1. MoAuAl2 (P4/mmm, no. 123): r2SCAN meta-GGA interband part of Im ε(ω) at a photon energy of 3 eV 11, interband part of Im ε(ω) at a photon energy of 5 eV 12
2. CaYGa (Pnma, no. 62): r2SCAN meta-GGA interband part of Im ε(ω) at a photon energy of 0.5 eV 10, interband part of Im ε(ω) at a photon energy of 0.75 eV 19, interband part of Im ε(ω) at a photon energy of 1 eV 26, interband part of Im ε(ω) at a photon energy of 1.25 eV 35, interband part of Im ε(ω) at a photon energy of 1.5 eV 31, interband part of Im ε(ω) at a photon energy of 2 eV 19
3. Zr3Cu (Cmcm): r2SCAN meta-GGA interband part of Im ε(ω) at a photon energy of 3 eV 14, interband part of Im ε(ω) at a photon energy of 5 eV 9.2
4. ScMgNi2 (Fm-3m, no. 225): r2SCAN meta-GGA interband part of Im ε(ω) at a photon energy of 3 eV 11, interband part of Im ε(ω) at a photon energy of 5 eV 7.8